Calculated properties

1. amorphous In-Ga mixed oxide with a molar In-to-Ga ratio of 1:1, O atom (bonded to 2 In and 2 Ga; 3.53 Å from the defect) at an O vacancy holding one H (charge +1; as H on metal; the missing O was bonded to 2 In and 2 Ga; nearest metals Ga at 2.1 Å, In at 2.2 Å, Ga at 2.4 Å, In at 2.9 Å and In at 3.4 Å): HSE06 on r²SCAN geometries (remark: such values missed their lab check; a learned potential made the glass; the structure isn't a minimum in HSE06) nuclear quadrupole coupling constant C_Q of ¹⁷O -3.42 MHz
2. amorphous In-Ga-Zn oxide (In:Ga:Zn = 3:1:1), O atom (bonded to 2 In and 1 Zn; 2.31 Å from the defect) at an O vacancy holding one H (charge +1; as H on metal; the missing O was bonded to 2 In and 2 Zn; nearest metals Zn at 1.5 Å, In at 2.2 Å, In at 2.3 Å, Zn at 2.3 Å and Zn at 3.4 Å): LAK on r²SCAN geometries (remark: such values missed their lab check; a learned potential made the glass) nuclear quadrupole coupling constant C_Q of ¹⁷O 4.69 MHz
3. amorphous In-Zn mixed oxide with a molar In-to-Zn ratio of 1:2, O atom (bonded to 1 In and 3 Zn at 1.94 to 2.12 Å), defect-free, melt-quenched sample 3: HSE06 on r²SCAN geometries (remark: such values missed their lab check; a learned potential made the glass) nuclear quadrupole coupling constant C_Q of ¹⁷O -1.75 MHz
4. amorphous Ga-Zn mixed oxide with a molar Ga-to-Zn ratio of 5:1, O atom (bonded to 2 Ga and 1 Zn at 1.81 to 2.01 Å), defect-free, melt-quenched sample 5: HSE06 on r²SCAN geometries (remark: such values missed their lab check; a learned potential made the glass) nuclear quadrupole coupling constant C_Q of ¹⁷O 5.41 MHz